Computed values

Ag2BeGeTe4 (I-4), temperature: 300
functional: r2SCAN
κ_ph ∥ c (300 K, BTE, r2SCAN): 1.55 W/(m K)

BeGa2SnN4 (I-42m), temperature: 300
functional: r2SCAN+rVV10
κ_ph ∥ c (300 K, BTE, r2SCAN): 45.67 W/(m K)
Δκ_L/κ_L from natural to isotopically pure composition (r2SCAN+vdW, 300 K): 11.5 %

MgCd2ZnSb4 (P2_1), temperature: 300
functional: r2SCAN
κ_ph ∥ c (300 K, BTE, r2SCAN): 1.29 W/(m K)

Cs4Si4Te3Se7 (P2_13), temperature: 300
functional: r2SCAN+rVV10
κ_ph ∥ c (300 K, BTE, r2SCAN): 0.19 W/(m K)

ZnSnN2 (P-4m2), temperature: 300, grain: 20
functional: r2SCAN
κ_ph ∥ c (300 K, BTE, r2SCAN): 51.31 W/(m K)

Zn2CoGa3O8 (R-3m), temperature: 300
functional: r2SCAN
κ_ph ∥ c (300 K, BTE, r2SCAN): 28.09 W/(m K)

BaAgScTe3 (Cmcm), temperature: 300
functional: r2SCAN
κ_ph ∥ c (300 K, BTE, r2SCAN): 0.86 W/(m K)

PdGe3O8 (Cmmm), temperature: 300
functional: r2SCAN
κ_ph ∥ c (300 K, BTE, r2SCAN): 52.75 W/(m K)